Computed values

With DFT (PBEsol), we obtain for Fe7Rh2Al in P4/mmm a net magnetization of 1.76 μ_B/atom.

Calculations on SbTeSe in C2/m with r2SCAN+rVV10 yield a net magnetization of 0.00 μ_B/atom.

With r2SCAN+rVV10, we obtain for CuInSiS4 in I-4 a net magnetization of 0.00 μ_B/atom.

Calculations on Hf2AgB3 in Cmcm with r2SCAN meta-GGA yield a net magnetization of 0.00 μ_B/atom.

Calculations on KY3In2Se6 in C2/m with r2SCAN meta-GGA yield a net magnetization of 0.00 μ_B/atom.

Calculations on NiHfS2 in P3m1 with r2SCAN meta-GGA yield a net magnetization of 0.00 μ_B/atom.

Calculations on YBe2B13 in C2/m with r2SCAN+rVV10 yield a net magnetization of 0.00 μ_B/atom.

Calculations on BaCaPd4Si4 in P4/mmm with r2SCAN meta-GGA yield a net magnetization of 0.00 μ_B/atom.

Calculations on Cu2C3S3 in P-1 with r2SCAN meta-GGA yield a net magnetization of 0.00 μ_B/atom.

With r2SCAN+rVV10, we obtain for CsSi in I-42m a net magnetization of 0.00 μ_B/atom.

Calculations on Ba4Sb2O in Pcca with r2SCAN meta-GGA yield a net magnetization of 0.00 μ_B/atom.

With HSEsol, we obtain for K40Cu7GaO16Se8 in Imm2 a net magnetization of 0.00 μ_B/atom.